Computed values

Q: What does LAK on r2SCAN geometries give for an O atom (bonded to 2 Ga and 1 Zn; to 3 Ga and 1 Zn without the defect; 3.44 Å from the defect) at interstitial H (charge -1; as a hydroxyl; nearest metals Ga at 2.4 Å, Ga at 2.5 Å, In at 2.6 Å, Ga at 2.7 Å and In at 2.9 Å) in a-InGaZnO (In:Ga:Zn = 1:4:1) (remark: such values missed their lab check; a learned potential made the glass; metals trap two of the electrons, and in HSE06 such forms are almost never as stable as charge +1; includes a lasting rearrangement of the glass)?
A: The ¹⁷O quadrupole coupling constant (C_Q) is 5.02 MHz.

Task: estimate the DFT-r2SCAN result for an O atom (bonded to 1 Ga and 2 Zn; 2.89 Å from the defect) at an O vacancy (charge 0; the missing O was bonded to 1 Ga and 2 Zn; nearest metals Ga at 1.5 Å, Zn at 1.7 Å, Zn at 1.9 Å, Ga at 2.7 Å and Ga at 2.7 Å) in melt-quenched amorphous InGaZnO4 (quench rate 270 K/ps) (remark: such values missed their lab check; a learned potential made the glass; includes a lasting rearrangement of the glass).
Answer: ¹⁷O quadrupole coupling constant (C_Q) 5.82 MHz and η (EFG) 0.07

Q: What does DFT-r2SCAN give for an O atom (bonded to 1 In and 2 Ga; 3.84 Å from the defect) at an O vacancy holding two H (charge +2; as one H on metal and a hydroxyl; the missing O was bonded to 1 In and 2 Ga; nearest metals Ga at 1.6 Å, In at 2.1 Å, Ga at 2.7 Å, Ga at 3.0 Å and In at 3.2 Å) in In-Ga-O in the amorphous phase (In:Ga at. ratio 1:1) (remark: such values missed their lab check; a learned potential made the glass)?
A: The ¹⁷O quadrupole coupling constant (C_Q) is 4.77 MHz and the η (EFG) is 0.66.

Task: estimate the DFT-r2SCAN result for an O atom (bonded to 2 Ga and 2 Zn at 1.87 to 2.12 Å) in Ga-Zn-O in the amorphous phase (Ga:Zn at. ratio 1:1) (quenched, defect-free, sample ID 1) (remark: such values missed their lab check; a learned potential made the glass).
Answer: ¹⁷O quadrupole coupling constant (C_Q) -3.47 MHz and η (EFG) 0.22

Task: estimate the HSE06 on r2SCAN geometries result for an O atom (bonded to 3 In and 1 Ga; to 2 In and 1 Ga without the defect; 3.56 Å from the defect) at an O vacancy (charge +2; the missing O was bonded to 2 In, 1 Ga and 1 Zn; nearest metals Zn at 2.0 Å, In at 2.2 Å, Ga at 2.3 Å, In at 2.6 Å and Zn at 3.1 Å) in a-InGaZnO (In:Ga:Zn = 4:2:3) (remark: such values missed their lab check; a learned potential made the glass).
Answer: ¹⁷O quadrupole coupling constant (C_Q) 2.35 MHz

Task: estimate the HSE06 on r2SCAN geometries result for an O atom (bonded to 2 In and 1 Ga; 3.27 Å from the defect) at an O vacancy (charge 0; the missing O was bonded to 3 In and 1 Ga; nearest metals In at 1.7 Å, Ga at 1.7 Å, In at 2.6 Å, In at 2.8 Å and In at 3.5 Å) in a-InGaZnO (In:Ga:Zn = 3:1:1) (remark: such values missed their lab check; a learned potential made the glass).
Answer: ¹⁷O quadrupole coupling constant (C_Q) 5.92 MHz

Task: estimate the LAK on r2SCAN geometries result for an O atom (bonded to 2 In and 1 Zn; 3.50 Å from the defect) at interstitial H (charge -1; as a hydroxyl; nearest metals Zn at 2.7 Å, In at 2.8 Å, In at 2.8 Å, In at 2.8 Å and Zn at 2.9 Å) in amorphous In-Ga-Zn oxide (In:Ga:Zn = 5:1:3) (remark: such values missed their lab check; a learned potential made the glass; it may ionize in a larger cell; metals trap two of the electrons, and in HSE06 such forms are almost never as stable as charge +1; includes a lasting rearrangement of the glass).
Answer: ¹⁷O quadrupole coupling constant (C_Q) 4.82 MHz

Q: What does HSE06 on r2SCAN geometries give for an O atom (bonded to 2 In and 1 Ga; 3.59 Å from the defect) at an O vacancy holding two H (charge +2; as one H on metal and a hydroxyl; the missing O was bonded to 2 In, 1 Ga and 1 Zn; nearest metals Ga at 1.8 Å, In at 2.2 Å, Zn at 2.5 Å, In at 2.5 Å and In at 3.6 Å) in amorphous In-Ga-Zn oxide (In:Ga:Zn = 2:3:1) (remark: such values missed their lab check; a learned potential made the glass)?
A: The ¹⁷O quadrupole coupling constant (C_Q) is 6.12 MHz.

Task: estimate the HSE06 on r2SCAN geometries result for an O atom (bonded to 2 In and 2 Zn; 3.98 Å from the defect) at interstitial H (charge -1; as a hydroxyl; nearest metals Zn at 2.4 Å, Zn at 2.5 Å, Zn at 2.6 Å, Zn at 2.6 Å and Zn at 2.7 Å) in In-Zn-O in the amorphous phase (In:Zn at. ratio 1:3) (remark: such values missed their lab check; a learned potential made the glass; it may ionize in a larger cell; metals trap two of the electrons, and in HSE06 such forms are almost never as stable as charge +1).
Answer: ¹⁷O quadrupole coupling constant (C_Q) 3.51 MHz

Q: What does HSE06 on r2SCAN geometries give for an O atom (bonded to 4 Ga; 3.69 Å from the defect) at an O vacancy holding two H (charge +2; as one H on metal and a hydroxyl; the missing O was bonded to 3 Ga; nearest metals Ga at 1.8 Å, Ga at 1.8 Å, Ga at 2.6 Å, Ga at 3.1 Å and Ga at 3.5 Å) in Ga2O3 (amorphous) (remark: such values missed their lab check; a learned potential made the glass)?
A: The ¹⁷O quadrupole coupling constant (C_Q) is -4.25 MHz.

Task: estimate the LAK on r2SCAN geometries result for an O atom (bonded to 1 Ga and 3 Zn; 3.00 Å from the defect) at interstitial H (charge -1; as a hydroxyl; nearest metals Zn at 2.5 Å, In at 2.6 Å, Zn at 2.6 Å, Zn at 2.9 Å and Zn at 3.0 Å) in a-InGaZnO (In:Ga:Zn = 1:1:2) (remark: such values missed their lab check; a learned potential made the glass; it may ionize in a larger cell; metals trap two of the electrons, and in HSE06 such forms are almost never as stable as charge +1; includes a lasting rearrangement of the glass).
Answer: ¹⁷O quadrupole coupling constant (C_Q) -0.94 MHz

Task: estimate the LAK on r2SCAN geometries result for an O atom (bonded to 2 In and 2 Ga; 2.62 Å from the defect) at interstitial H (charge -1; as H on metal; nearest metals Zn at 1.6 Å, In at 1.9 Å, Ga at 2.8 Å, In at 2.9 Å and In at 2.9 Å) in a-InGaZnO (In:Ga:Zn = 1:2:1) (remark: such values missed their lab check; a learned potential made the glass; usually not the lowest form at this charge; the sign means little, as η is near 1).
Answer: ¹⁷O quadrupole coupling constant (C_Q) -2.75 MHz

Q: What does DFT-r2SCAN give for an O atom (bonded to 4 In; 3.58 Å from the defect) at an O vacancy (charge 0; the missing O was bonded to 4 In; nearest metals In at 1.7 Å, In at 2.3 Å, In at 2.6 Å, In at 2.7 Å and Ga at 3.4 Å) in a-InGaZnO (In:Ga:Zn = 10:1:1) (remark: such values missed their lab check; a learned potential made the glass; it may ionize in a larger cell)?
A: The ¹⁷O quadrupole coupling constant (C_Q) is 2.33 MHz and the η (EFG) is 0.75.

Q: What does HSE06 on r2SCAN geometries give for an O atom (bonded to 2 In, 1 Ga and 1 Zn; 3.66 Å from the defect) at interstitial H (charge -1; as a hydroxyl; nearest metals Ga at 2.5 Å, In at 2.6 Å, In at 2.7 Å, Ga at 2.8 Å and In at 3.1 Å) in a-InGaZnO (In:Ga:Zn = 4:1:1) (remark: such values missed their lab check; a learned potential made the glass; metals trap two of the electrons, and in HSE06 such forms are almost never as stable as charge +1; includes a lasting rearrangement of the glass)?
A: The ¹⁷O quadrupole coupling constant (C_Q) is 3.15 MHz.

Task: estimate the DFT-r2SCAN result for an O atom (bonded to 2 In and 1 Ga; 3.12 Å from the defect) at interstitial H (charge -1; as a hydroxyl; nearest metals Ga at 2.3 Å, Ga at 2.8 Å, In at 2.9 Å, Zn at 2.9 Å and In at 3.3 Å) in a-InGaZnO (In:Ga:Zn = 2:2:1) (remark: such values missed their lab check; a learned potential made the glass; metals trap two of the electrons, and in HSE06 such forms are almost never as stable as charge +1; includes a lasting rearrangement of the glass).
Answer: ¹⁷O quadrupole coupling constant (C_Q) 4.08 MHz and η (EFG) 0.79

Task: estimate the LAK on r2SCAN geometries result for an O atom (bonded to 2 Ga and 1 Zn; to 1 In, 2 Ga and 1 Zn without the defect; 1.71 Å from the defect) at an O vacancy holding two H (charge +2; as one H on metal and a hydroxyl; the missing O was bonded to 1 Ga and 3 Zn; nearest metals Ga at 1.7 Å, Zn at 2.1 Å, Zn at 2.2 Å, Zn at 2.7 Å and Ga at 3.0 Å) in a-InGaZnO (In:Ga:Zn = 1:3:2) (remark: such values missed their lab check; a learned potential made the glass; includes a lasting rearrangement of the glass).
Answer: ¹⁷O quadrupole coupling constant (C_Q) 3.05 MHz